Formula  Space group  Method  Formation energy referenced to the F4̄3m phases of AlP and AlN [meV per atom]
Al₄P₃N  P4̄3m, No. 215  LDA  181.6